Calculated properties

Task: estimate the r2SCAN meta-GGA result for cubic hafnium zirconium carbide (HfZrC) (space group F-43m).
Answer: phonon-limited resistivity at 300 K along the best direction in r2SCAN 23.58 μΩ cm, ratio of the highest to the lowest resistivity by direction in r2SCAN 1.00, phonon-limited resistivity at 77 K by Ziman's formula in r2SCAN 2.97 μΩ cm, rise of the phonon-limited resistivity with temperature at 300 K in r2SCAN 0.409 % per K, Drude lifetime of the electrons at 300 K in r2SCAN 24.0 fs and plasma energy in r2SCAN 2.94 eV